First-principles data

At the r2SCAN+rVV10 level, MgCp2 adsorbed on bare α-Al2O3(0001) (coverage 0.73 × 10¹⁴ cm⁻², molecular state) (remark: partly dissociated, with a bond stretched by over 18%) shows a Bader charge on the adsorbate (net, positive for electron loss) of 0.12 e and a vacuum energy level shift on adsorption of 0.38 eV.